(100)-oriented VTaSi surface (P4/nmm), 15.8 Å thick film by MS0 → density of states within about 0.2 eV of the Fermi level 0.592 states/eV per atom